Simulation summary

Q: What does DFT-r2SCAN give for Na3Ba(NO3)4 (space group R32)?
A: The E_form is -1.06 eV/atom.